[DFT-PBE] CaO2TeTi [P3m1, no. 156]: density of states within about 0.2 eV of the Fermi energy = 0.244 states/eV per atom
[PBE+D3(BJ)] TiSnS2Se2 [P2/m]: density of states within about 0.2 eV of the Fermi energy = 0.253 states/eV per atom
[DFT-PBE] GeSiCSn [P3m1]: density of states within about 0.2 eV of the Fermi energy = 0.057 states/eV per atom
[DFT (LDA)] TiMoN2 [P-3m1], (10-10) surface, 9.8 Å film: density of states within about 0.2 eV of the Fermi energy = 0.442 states/eV per atom